* wurtzite GaN (P63mc), Li on Ga's site next to Mn on Ga's site, charge -2, spin 2, about Cs symmetry, nucleus: Ga with 4 N at 1.91 to 1.95 Å, 3.22 Å from the atom with the most spin: DFT-HSE06 (remark: the isotropic part lacks core polarization) isotropic hf interaction constant a of ⁶⁹Ga 12.2 MHz, axial hyperfine coupling constant b of ⁶⁹Ga (with A∥ = a + 2b) 0.77 MHz
* α-Al₂O₃, magnesium–zinc complex (MgAl–ZnAl), charge 0, spin 1, about C1 symmetry, nucleus: Mg with 6 O at 1.93 to 2.07 Å, part of the defect, 1.99 Å from the atom with the most spin: DFT-HSE06 (remark: the isotropic part lacks core polarization) isotropic part of the ²⁵Mg hyperfine tensor 1.77 MHz, axial component b of the ²⁵Mg hyperfine tensor (A∥ = A_iso + 2b) 0.13 MHz
* MgZnSe₂ (P4̄m2, No. 115), antimony substitutional on selenium (SbSe), atomically ordered alloy: r²SCAN+rVV10 with HSE06 band edges (remark: a charge may not be stable; a further charge may be stable; this method missed its lab check) most positive stable charge state 3 e
* aqueous-phase scission of the Si-O linkage by F⁻ in the Si(CH₃)(OH)₂-OSiH₃ cluster representing a low-κ organosilicate dielectric, plus 2 explicit H2O, etchant conc. 1 M, proceeding associatively: PBE0-D3(BJ)/SMD//B3LYP-D4 (remark: this method missed its lab check; the change with temperature is unreliable) common logarithm of the transition-state theory (TST) rate per bond per second in 1 molar etchant at 80 °C 3.7
* one Ir atom filling a single Si vacancy 3.3 Å beneath the Ni/Si-terminated (010) facet of NiSi, indices refer to a cell with b < a < c: rev-vdW-DF2 (remark: this method missed its lab check on pure metals) reaction energy ΔE for host + Ir(s) → Ir-substituted host + Si(s) 1.50 eV, energy change on moving the impurity to this site from an equivalent site 5.0 Å below the surface -0.86 eV
* a-In-Ga-O (cation ratio In:Ga = 1:5), O atom (bonded to 2 In and 2 Ga at 1.84 to 2.52 Å), pristine structure from quench run 3: r²SCAN with semicore states (remark: such values missed their lab check; a learned potential made the glass) ¹⁷O quadrupole coupling C_Q (eQV_zz/h) 3.47 MHz
* am-SiO₂ with a surface OH concentration of 4.1 per nm², O atom (in C3H7O2V; bonded to C and V; accepting an H bond from O) of the adsorbed product of the step O-H* + O-VO(OiPr)2* → (O)2VO(OiPr)* + iPrOH (earlier: VO(OiPr)3 binds at O-H and loses OiPr as iPrOH), surface concentration Γ = 0.69 nm⁻²: r²SCAN ΔSCF on r²SCAN+rVV10 geometries (remark: not checked against measurements; one small patch, and a learned potential made the glass; the surface is metastable, as it has a lower form; the product may have lower forms) core-level O 1s binding-energy shift (relative to O bonded to C and V in gaseous VO(OiPr)3) 1.17 eV, initial-state part of the O 1s shift (relative to O bonded to C and V in gaseous VO(OiPr)3) 1.82 eV, final-state (screening) part of the O 1s shift (relative to O bonded to C and V in gaseous VO(OiPr)3) -0.65 eV
* Ni₂Al₃ (P3̄m1, No. 164), unsupported nanowire of diameter 0.84 nm with its axis along [0001], made, 20 atoms per unit cell, composition Al₁₂Ni₈, T = 300 K, transport along the wire axis: DFT-r2SCAN (remark: not checked against measurements) conductance in the ballistic limit (Fermi energy shifted by -0.2 eV) 5.38 G₀, conductance in the ballistic limit (Fermi energy shifted by -0.1 eV) 6.10 G₀, conductance in the ballistic limit (Fermi energy shifted by +0.1 eV) 6.78 G₀, conductance in the ballistic limit (Fermi energy shifted by +0.2 eV) 5.58 G₀
* Ru(0001)-p(2×2)-O (θ = 1/4, hcp sites), C atom (in C8H13Pt; bonded to H, 2 C and Pt; one of 4 alike) of the adsorbed product of the step Pt(MeCp)Me3 → Pt(MeCp)Me2* + Me*, surface concentration Γ = 0.99 nm⁻²: PBEsol ΔSCF on r²SCAN+rVV10 geometries (remark: not checked against measurements; the product may have lower forms) core-level C 1s binding-energy shift (relative to C bonded to H, 2 C and Pt in gaseous Pt(MeCp)Me3, C-C 1.43 Å, C-Pt 2.33 Å, after adding the adsorbate-free surface's work function) -0.31 eV
* wurtzite AlN (P63mc), Hg on Al's site, charge 0, spin 1/2, about C3v symmetry, nucleus: Al with 4 N at 1.89 to 1.90 Å, 2.78 Å from the atom with the most spin: PBEsol on HSE06 geometries ²⁷Al CQ 1.62 MHz, N↑ − N↓ in the atom's Voronoi cell 0.000 electrons
* HfZrO₄ (Pc, No. 7), fluorine–titanium complex (FO–TiHf), ordered alloy, ground-state structure in each charge state: DFT-HSE06 (remark: not checked against measurements) P_min (q = +1, EF at VBM), lowest principal value of the elastic dipole tensor Pij (P > 0 for expansion) -10.1 eV, elastic dipole tensor, middle principal component, q = +1, EF at VBM, positive if the defect expands the lattice -4.8 eV, largest elastic dipole eigenvalue at charge +1, Fermi energy at the valence-band maximum (positive if the lattice expands) -0.3 eV
* a 2-atom Ti cluster on bare NiAl(110), lowest form found, unreacted with the surface: RPBE (remark: the same calculation in r2SCAN+rVV10 missed its lab check) Eb/n relative to isolated adatoms (positive = attractive) 0.13 eV, E_(N−1) + E1 − EN (adsorbed clusters and isolated adatom) 0.25 eV, ΔE per atom relative to bulk metal 1.10 eV, per-atom atomization energy of the supported cluster, to free atoms and the bare surface 3.72 eV
* the aqueous cleavage of the Si-O bond of Si(NH2)3-OSiH3 (a cluster model of silicon oxynitride) by HF with H3PO4, 3 further explicit waters, etchant at 1 mol/L, its parts already together, associative path: PBE0-D3(BJ)/SMD//B3LYP-D4 (remark: this method missed its lab check; probably overstates the barrier, as another protonated group would leave first; a deeper minimum may come first, from which it would be higher) maximum Gibbs energy rise from the reactants or any minimum to a later transition state at 25 °C 95.7 kJ mol⁻¹, log10 k (Eyring, per bond, k in s⁻¹, 25 °C, 1 M preassociated etchant) -4.0
* a parallel bilayer of MgCl2 with its upper layer shifted 7/12 of the cell's long diagonal from AbC CaB stacking, sites lettered from the bottom, anions in capitals, AbC AbC is at 1/3: r²SCAN+rVV10 (remark: not checked against measurements) E − E(AbC AbC) 5.28 meV per unit cell, van der Waals gap (distance between facing atomic planes) 3.178 Å
* beta-Si₃N₄, magnesium–silicon complex (MgSi–SiN), charge +1, on the N site with 3 Si at 1.73 Å, atom: N with 3 Si at 1.75 to 1.88 Å and 1 Mg at 2.20 Å, 1.9 Å from the defect: DFT-r2SCAN net Bader charge on N in the ground state -2.33 e, Bader charge difference Δq of N (defective minus pristine crystal) -0.02 e
* RuAl (Pm-3m), randomly placed Zn atoms on Ru sites, 2.8 per 100 lattice sites, or 6% of the Ru sites: DFT-PBEsol minimum interatomic distance r_min for Zn-Zn pairs 3.20 Å, shortest Zn–Ru distance 2.75 Å, shortest Zn–Al distance 2.58 Å, minimum interatomic distance r_min for Ru-Ru pairs 2.91 Å, shortest Ru–Al distance 2.48 Å, minimum interatomic distance r_min for Al-Al pairs 2.77 Å
* orthorhombic GeSe, strontium substitutional on germanium (SrGe): DD-RSH-CAM sole stable charge state 0.00 e
* monoclinic HfO₂ (P2₁/c, No. 14), silicon–tantalum complex (SiHf–TaHf), charge 0, spin 1/2, about C1 symmetry, nucleus: O with 1 Si at 1.67 Å and 2 Hf at 2.11 to 2.17 Å, 1.67 Å from the atom with the most spin: DFT-HSE06 isotropic hyperfine parameter a for ¹⁷O -50.8 MHz, uniaxial hyperfine constant b of the oxygen-17 nucleus (A∥ = a + 2b) -9.28 MHz, ¹⁷O CQ -3.01 MHz, η 0.61, N↑ − N↓ in the atom's Voronoi cell 0.055 electrons, s contribution to the site's PAW-sphere spin magnetisation 0.006 electrons
* Mo2C (Pbcn), Sb on C's site, rich limits set by the pure elements or spontaneous vacancies, ignoring other compounds: optB86b-vdW on r²SCAN geometries (remark: not checked against measurements) Sb impurity formation energy in the Mo-rich limit, referenced to bulk Sb 6.53 eV, Sb impurity formation energy in the C-rich limit, referenced to bulk Sb 7.09 eV
* gaseous GaMe(nBu), name: butyl(methyl)gallium: binary-encounter-Bethe (BEB) theory on Hartree-Fock orbitals with an ωB97M-V threshold (remark: this method missed its lab check) peak electron-impact total ionization cross section (TICS) 17.1 Å²
* uncovered rutile SnO₂(110) surface, recoil ejection of Sn from the surface, Sn recoil perpendicular to and away from the surface, site 1.59 Å below the outermost atom, 5 Sn–O surface bonds, cell area 1.29 nm², 0 K: r²SCAN molecular dynamics (remark: not checked against measurements; from the kinematics of one elastic head-on hit from behind, so not a sputtering threshold) He ion energy at which the maximum energy transfer equals the threshold recoil energy 122 eV, Ne ion energy at which the maximum energy transfer equals the threshold recoil energy 31.1 eV, Ar ion energy at which the maximum energy transfer equals the threshold recoil energy 20.5 eV, Kr ion energy at which the maximum energy transfer equals the threshold recoil energy 15.9 eV, Xe ion energy at which the maximum energy transfer equals the threshold recoil energy 15.5 eV, min. e-beam energy for threshold recoil 545 keV
* excess Au atom in non-crystalline Ni₆₀Nb₄₀, initially placed in the largest voids and relaxed, averaged over sites: DFT-r2SCAN (remark: a learned potential made the glass) atoms-in-molecules (AIM) charge on Au at the saddle of the easiest diffusion jump -0.97 e, Bader atomic volume of Au at the saddle point of the lowest-barrier jump 19.6 Å³, magnetic moment of Au at the saddle point of the lowest-barrier hop 0 μB, nearest-neighbor distance of Au at the saddle point of the lowest-barrier hop 2.45 Å
* clean CoSi₂(111) with the surface stacking sequence Si/Co/Si, O atom (bonded to H and C, and to Si of the surface) of intact adsorbed tBuOH, surface concentration Γ = 0.91 nm⁻²: PBEsol ΔSCF on r²SCAN+rVV10 geometries (remark: its lab check passed, but had no case like this) O 1s binding energy (referenced to the Fermi level, calibrated to one measured line) 533.47 eV
* 4H-SiC (P6₃mc, No. 186), magnesium–scandium complex (MgSi–ScSi), 4H polytype, charge -1, spin 1, on the hexagonal site of Si and the quasi-cubic site of Si, about C1 symmetry, nucleus: Si with 4 C at 1.85 to 1.89 Å, 3.44 Å from the atom with the most spin: DD-PBE0 on HSE06 geometries (remark: the ground state is unsure; the isotropic part lacks core polarization) isotropic ²⁹Si hyperfine parameter A_iso 13.1 MHz, anisotropic ²⁹Si hyperfine constant b (A∥ = a + 2b) -0.67 MHz